First-principles data

[MACE-MPA-0 (machine-learned potential)] hcp Cu in P63/mmc, +3% uniaxial strain along [11-20], other dimensions held: strain energy = 6.076 meV per atom, applied uniaxial stress (σ > 0 for tension) = 5.111 GPa